3R-MoSSe was studied in PBE+D3(BJ), where its lowest optical phonon at the zone centre (negative if imaginary) equals 206.1 cm⁻¹, its mean electronic relative permittivity equals 14.09 and its long-wavelength refractive index (mean over directions) equals 3.753.

rhombohedral F8Ni3Pd (R-3) was studied in PBE+U, where its net magnetic moment equals 0.33 μB per atom.